We ran PBEsol ΔSCF on HSE06 geometries on a Si atom (bonded to 1 H at 1.47 Å and 3 Si at 2.32 to 2.33 Å; bonded to the added H; 2.1 Å into the Si from the interface) at a Si vacancy with added 4 H (charge 0; 3.4 Å into the Si from the interface) in a stack of SiO2 on Si(001) (model 3) (remark: atoms' shifts narrowly missed their lab check; one small model of the interface; the frozen core made Si's shifts 12% too large in test molecules) and found that its Si 2p core-level shift relative to the mean binding energy inside defect-free Si is -0.20 eV, its Si 2p initial-state shift with respect to the average binding energy in the interior of the silicon without the defect is -0.54 eV and its Si 2p BE shift due to core-hole screening, relative to the mean line inside the Si in the absence of the defect is 0.34 eV.